Calculated properties

Task: estimate the HSE06 result for a neutral Pt vacancy (next to 2 Pd, 8 Pt and 2 Ru) in RuPt6Pd (space group P4/mmm) (32-atom cell, from the pure elements) (remark: doubtful: it includes the strain energy of another functional's geometry).
Answer: defect formation energy 1.2 eV

Q: What does OFR2 give for W₂B (ditungsten boride) (space group I4/mcm)?
A: The average DOS within approximately ±0.4 eV of the Fermi level is 0.535 states/eV per atom.

Q: What does LAK give for CdTl₂GeS₄(1 0 0) surface (space group I4̄2m) (11.5 Å thick)?
A: The valence band maximum below the vacuum level is 6.3 eV.

Task: estimate the WC result for AlZnIr₂ (space group Fm3̄m).
Answer: average DOS within approximately ±0.2 eV of the Fermi level 0.264 states/eV per atom and average vF 9.251 10⁵ m/s

Task: estimate the HSE06 result for a (110) film of Hf2Au3Cu (about 7 Å thick).
Answer: WF 4.4 eV

Task: estimate the LDA result for Sn₂Sc₆O (space group P3̄m1) (remark: doubtful: it includes the strain energy of another functional's geometry).
Answer: formation enthalpy -1.2 eV atom⁻¹

Task: estimate the PBEsol result for the (001) surface of CaAs2 (space group Pnma) (5.2 Å film) (remark: doubtful).
Answer: WF 3.2 eV

Q: What does MACE-MPA-0 (machine-learned potential) give for CoSnGe (space group F4̄3m)?
A: The mean atomic volume is 17 Å³ per atom.

Q: What does r2SCAN give for MoTa₇ (space group Im3̄m)?
A: The lattice constant a is 6.575 Å.

Task: estimate the r2SCAN+rVV10 result for the point defect Cd_Zn (6-fold site) in Zn₃NiZr (space group P1̄) (1/18 substitution) (remark: doubtful: it includes the strain energy of another functional's geometry).
Answer: ΔE_sub 0.5 eV

Q: What does PBEsol give for the point defect Al_Ge (site 2 of 3) in NiPt₃Y₂Ge₄ (space group C222) (1/12 substitution)?
A: The ΔE_sub is -0.8 eV.

Q: What does LDA give for AlB₂PAs₂(1 0 0) surface (space group Imm2) (8.8 Å thick) (remark: doubtful: it includes the strain energy of another functional's geometry)?
A: The surface energy γ is 1.3 J/m^2.

Task: estimate the PBEsol+SOC result for Cu₂Mn₂N (space group P4/mmm).
Answer: average DOS within approximately ±0.4 eV of the Fermi level 0.643 states/eV per atom, highest spin magnetic moment among all atomic sites 3.740 μB and highest atom-resolved orbital moment mL in absolute value 0.015 μB

Q: What does rVV10 give for the (101) surface of LaRhAsF (space group P4/nmm) (10.9 Å film) (remark: doubtful: it includes the strain energy of another functional's geometry)?
A: The surface energy γ is 1.1 J/m^2.

Q: What does HSE06 give for the point defect Pbᵢ⁰ in PbTi₂Ba₃O₉ (space group Amm2) (30-atom supercell, referenced to the pure elements) (remark: doubtful: it includes the strain energy of another functional's geometry)?
A: The defect formation energy is 8.8 eV.

Q: What does r2SCAN give for W10GeSi5 (space group C2)?
A: The average DOS within approximately ±0.4 eV of the Fermi level is 0.541 states/eV per atom.

Q: What does r2SCAN give for an isolated sheet of Sn₂S₃Te?
A: The theoretical largest energy gap near the Fermi level is 0.207 eV and the theoretical gap between the highest occupied and lowest unoccupied levels is 0.207 eV.

Task: estimate the MACE-MPA-0 (machine-learned potential) result for the point defect In_Hf (8-fold site) in Hf₅Ge₃ (space group P6₃/mcm) (1/20 substitution).
Answer: ΔE_sub 2.1 eV

Task: estimate the r2SCAN+rVV10 result for the point defect Au_Bi in trirutile Bi₂MgO₆ (1/8 substitution).
Answer: ΔE_sub 4.0 eV

Task: estimate the sX-LDA result for In₂Mg₃Ca₃ (space group P6̄2m).
Answer: average DOS within approximately ±0.4 eV of the Fermi level 0.566 states/eV per atom

Task: estimate the SCAN+rVV10 result for Cu₂AgLi₃P₂S₈ (space group C2) (remark: doubtful: it includes the strain energy of another functional's geometry).
Answer: enthalpy of mixing ΔH_mix from the Aem2 end members Ag₂CuPS₄ and Li₂CuPS₄ 1.587 meV per atom

Task: estimate the HISS result for the (010) surface of TiNi2CuAl2 (space group Amm2) (6.3 Å film).
Answer: average DOS within approximately ±0.2 eV of the Fermi level 0.387 states/eV per atom

Q: What does r2SCAN+rVV10 give for the point defect Lu_Te (3-fold site) in beta-arsenic(III) telluride (space group R3̄m) (1/21 substitution)?
A: The ΔE_sub is -1.7 eV.

Q: What does HSE06 give for the point defect Na_Li in LiN₃ (lithium azide) (space group C2/m) (1/12 substitution)?
A: The theoretical largest energy gap near the Fermi level is 5.080 eV and the theoretical gap between the highest occupied and lowest unoccupied levels is 5.080 eV.